Simulation summary

Within r2SCAN + Kubo-Greenwood on PBEsol geometries, disorder due to antisite defects in orthorhombic titanium disilicide [Cmcm, no. 63] (chemical long-range order 0.91 on a scale from 0 for random to 1 for ordered, stationary atoms, mean over directions) (remark: not checked against measurements) is found to have a residual (zero-temperature) resistivity of 133 μΩ-cm.
Within PBEsol + Kubo-Greenwood, randomly distributed substitutional Cl on Ru sites in cubic ruthenium monoaluminide [Pm-3m, no. 221] (c = 11.8/100 per lattice site, or 24% relative to Ru sites only, static ions, directional average) (remark: not checked against measurements; the true value may be far higher, owing to localization; the lattice partly rebuilt itself on relaxing) is found to have a residual (zero-temperature) resistivity of 289 μΩ-cm and a ratio of residual resistivity ρ_0 to defect content of 25 μΩ cm per % of sites.
Randomly distributed substitutional Si on Mo sites in cubic trimolybdenum silicide [Pm-3n, no. 223] (c = 6.2/100 per lattice site, or 8% relative to Mo sites only, static ions, directional average) was studied in r2SCAN + Kubo-Greenwood on PBEsol geometries (remark: not checked against measurements), where its residual (zero-temperature) resistivity equals 75.2 μΩ-cm and its ratio of residual resistivity ρ_0 to defect content equals 12 μΩ cm per % of sites.